Simulation summary

- bare Rh(111), ordered monolayer of the thiol C6H6S (R-SH → RS* + ½ H2, R = phenyl), 3.22 molecules per nm², 1 per cell: optB88-vdW on rev-vdW-DF2 geometries (remark: this kind of calculation missed its lab check; such changes were mostly too negative; noisy by about 0.05 eV) change in work function on coating -1.56 eV